Calculated properties

Calculations on WPtVMoSe8 (P2) with DFT-LDA (remark: doubtful: it includes the strain energy of another functional's geometry) yield a ΔH_mix relative to MoVPt2Se8 (P2) and MoVW2Se8 (P2) of 19.86 meV atom⁻¹.